When β-mercuric chromate is calculated with r2SCAN+rVV10, the magnetization M is 0.0 μB/atom.
When KAg3O2 (#67) is calculated with DFT-r2SCAN, the magnetization M is 0.0 μB/atom.